DFT results

Crystal	System	Functional	Remark	Result
organosilicate glass (SiCOH) with CH3/Si = 1 (Si22C22O33H66 model)	one CO2 molecule, bottleneck geometry for a single cell: centre to nearest atom of the empty glass 2.23 Å, shortest guest–glass separation O···H 2.40 Å	PBE0-D3(BJ) on r²SCAN+rVV10 geometries	not checked against measurements; the glass is a bond-switching model; one of the path's saddles is unconfirmed, so the barrier may be too low	barrier to permeation (highest point of the easiest path through the glass, relative to the free gas) -0.05 eV; barrier to diffusion (highest point of the easiest path through the glass, relative to the lowest site) 0.26 eV
organosilicate glass (SiCOH) with CH3/Si = 2/3 (Si27C18O45H54 model)	one CO2 molecule, bottleneck geometry for a single cell: centre to nearest atom of the empty glass 1.95 Å, shortest guest–glass separation O···H 2.27 Å	r²SCAN on r²SCAN+rVV10 geometries	not checked against measurements; the glass is a bond-switching model	barrier to permeation (highest point of the easiest path through the glass, relative to the free gas) 0.13 eV; barrier to diffusion (highest point of the easiest path through the glass, relative to the lowest site) 0.35 eV
Si32P4O74 model of phosphosilicate glass with one phosphorus atom per eight silicon atoms	one NO molecule, at the bottleneck of one cell, ring of 12 Si, 1 P and 13 O atoms, centered 2.22 Å from the nearest atom of the unperturbed glass, shortest contact O–O 2.51 Å	r²SCAN+rVV10	not checked against measurements; the glass is a bond-switching model; the search can miss sites where the gas takes an electron or reacts	barrier to permeation (highest point of the easiest path through the glass, relative to the free gas) 0.54 eV; barrier to diffusion (highest point of the easiest path through the glass, relative to the lowest site) 0.88 eV; zero-point correction to the barrier to permeation 0.04 eV
hydrogenated amorphous silicon-carbon alloy (a-SiC:H) with 42 at.% H (model composition Si40C44H60)	one triplet O2 molecule, bottleneck geometry for a single cell: centre to nearest atom of the empty glass 1.3 Å, shortest guest–glass separation O···H 2.06 Å	rev-vdW-DF2 on r²SCAN+rVV10 geometries	not checked against measurements; the glass is a bond-switching model; the search can miss sites where the gas takes an electron or reacts	barrier to permeation (highest point of the easiest path through the glass, relative to the free gas) 0.87 eV; barrier to diffusion (highest point of the easiest path through the glass, relative to the lowest site) 1.09 eV
amorphous SiO2	one Ar atom, at one cell's bottleneck, in a ring of 9 Si and 9 O atoms, centred 2.57 Å from the nearest atom of the undisturbed glass, closest contact Ar to O 2.78 Å	PBE0-D3(BJ) on r²SCAN+rVV10 geometries	not checked against measurements; a learned potential made the glass	barrier to permeation (highest point of the easiest path through the glass, relative to the free gas) 0.20 eV; barrier to diffusion (highest point of the easiest path through the glass, relative to the lowest site) 0.42 eV
amorphous hydrogenated silicon carbonitride (a-SiCN:H) containing 21 at.% hydrogen (Si46N32C26H28 model)	one Xe atom, in the ring of 11 Si, 5 C and 6 N atoms forming one cell's bottleneck, centered 1.83 Å from the closest atom of the undeformed glass, with a closest contact of 2.49 Å between Xe and H	rev-vdW-DF2 on r²SCAN+rVV10 geometries	not checked against measurements; the glass is a bond-switching model	barrier to permeation (highest point of the easiest path through the glass, relative to the free gas) 1.63 eV
a-C:H with 36 at.% H (modeled as C96H54)	one CO2 molecule, bottleneck geometry for a single cell: centre to nearest atom of the empty glass 1.79 Å, shortest guest–glass separation O···H 1.90 Å	r²SCAN+rVV10	not checked against measurements; the glass is a bond-switching model; for the intact gas, which may also react with the glass	barrier to permeation (highest point of the easiest path through the glass, relative to the free gas) 1.10 eV; barrier to diffusion (highest point of the easiest path through the glass, relative to the lowest site) 1.62 eV; zero-point correction to the barrier to permeation 0.04 eV
SiO2 (amorphous, Si:OH = 6:1, model formula Si36O75H6)	one HF molecule, at the migration bottleneck of one glass model, inside a ring with 9 Si and 9 O members, centred 2.17 Å from the nearest atom before gas insertion, tightest contact 1.73 Å from guest H to host O	rev-vdW-DF2 on r²SCAN+rVV10 geometries	not checked against measurements; the glass is a bond-switching model	barrier to permeation (highest point of the easiest path through the glass, relative to the free gas) -0.02 eV; barrier to diffusion (highest point of the easiest path through the glass, relative to the lowest site) 0.59 eV
SiCO glass without hydrogen (carbon content 9 at.%, represented by Si42C10O64)	one triplet O2 molecule, at the bottleneck of one cell, ring of 10 Si, 1 C and 9 O atoms, centered 2.35 Å from the nearest atom of the unperturbed glass, shortest contact O–O 2.49 Å	r²SCAN on r²SCAN+rVV10 geometries	not checked against measurements; the glass is a bond-switching model; the search can miss sites where the gas takes an electron or reacts	barrier to permeation (highest point of the easiest path through the glass, relative to the free gas) 0.54 eV; barrier to diffusion (highest point of the easiest path through the glass, relative to the lowest site) 0.64 eV
a-BN (sp²)	one He atom, at the migration bottleneck of one glass model, inside a ring with 7 B and 7 N members, centred 2.01 Å from the nearest atom before gas insertion, tightest contact 2.16 Å from guest He to host N	rev-vdW-DF2 on r²SCAN+rVV10 geometries	not checked against measurements; the glass is a bond-switching model	barrier to permeation (highest point of the easiest path through the glass, relative to the free gas) 1.08 eV; barrier to diffusion (highest point of the easiest path through the glass, relative to the lowest site) 1.15 eV
a-Al2SiO5	one He atom, at one cell's limiting aperture, a ring window of 2 Al, 3 Si and 5 O atoms, centered 1.67 Å from the closest atom of the undeformed glass, nearest contact He–O 2.08 Å	r²SCAN+rVV10	not checked against measurements; a learned potential made the glass	barrier to permeation (highest point of the easiest path through the glass, relative to the free gas) 0.92 eV; barrier to diffusion (highest point of the easiest path through the glass, relative to the lowest site) 0.88 eV; zero-point correction to the barrier to permeation 0.07 eV
amorphous SiN:H network in which H makes up 20% of the atoms (Si44N62H26 cell)	one N2 molecule, at the limiting constriction of one model cell, a ring with 6 Si and 6 N, centered 1.52 Å from the closest atom of the gas-free glass, tightest contact N–H at 2.03 Å	r²SCAN on r²SCAN+rVV10 geometries	not checked against measurements; the glass is a bond-switching model; for the intact gas, which may also react with the glass	barrier to permeation (highest point of the easiest path through the glass, relative to the free gas) 3.57 eV; barrier to diffusion (highest point of the easiest path through the glass, relative to the lowest site) 2.98 eV
amorphous fluorinated silicon oxide (SiOF) with 7 at.% fluorine (simulation cell Si36F8O68)	one HF molecule, at the migration bottleneck of one glass model, inside a ring with 8 Si and 8 O members, centred 2.23 Å from the nearest atom before gas insertion, tightest contact 1.76 Å from guest H to host O	rev-vdW-DF2 on r²SCAN+rVV10 geometries	not checked against measurements; the glass is a bond-switching model	barrier to permeation (highest point of the easiest path through the glass, relative to the free gas) -0.01 eV; barrier to diffusion (highest point of the easiest path through the glass, relative to the lowest site) 0.36 eV
organosilicate glass (SiCOH) with one methyl group to three Si (modelled as Si30C10O55H30)	one Xe atom, at one cell's bottleneck, centred 1.46 Å from the nearest atom of the undisturbed glass, closest contact Xe to H 2.86 Å	PBE0-D3(BJ) on r²SCAN+rVV10 geometries	not checked against measurements; the glass is a bond-switching model	barrier to permeation (highest point of the easiest path through the glass, relative to the free gas) 0.98 eV; barrier to diffusion (highest point of the easiest path through the glass, relative to the lowest site) 1.37 eV
a-Si2N2O	one Kr atom	r²SCAN+rVV10	not checked against measurements; a learned potential made the glass	barrier to permeation (highest point of the easiest path through the glass, relative to the free gas, median over 5 cells) 6.46 eV; barrier to permeation with zero-point energy (highest point of the easiest path through the glass, relative to the free gas, median over 5 cells) 6.49 eV
a-Ga2O3	one H2 molecule, at the migration bottleneck of one glass model, inside a ring with 5 Ga and 5 O members, centred 1.68 Å from the nearest atom before gas insertion, tightest contact 1.93 Å from guest H to host O	r²SCAN+rVV10	not checked against measurements; a learned potential made the glass; bonds of the glass change; for the intact gas, which may also react with the glass	barrier to permeation (highest point of the easiest path through the glass, relative to the free gas) 2.11 eV; barrier to diffusion (highest point of the easiest path through the glass, relative to the lowest site) 2.05 eV; zero-point correction to the barrier to permeation 0.17 eV